DFT results

PBEsol gives monoclinic InGaAl2Se6 [Pm] a mean distance from Se to its 2 nearest neighbours of 2.449 Å. PBE gives monoclinic Ge2BiSbSe5 [Cm] a mean distance from Se to its 2 nearest neighbours of 2.753 Å. PBE+D3(BJ) predicts that monoclinic Si2Se3S [Cm] has a mean distance from Se to its 2 nearest neighbours of 2.294 Å and a mean distance from S to its 2 nearest neighbours of 2.156 Å.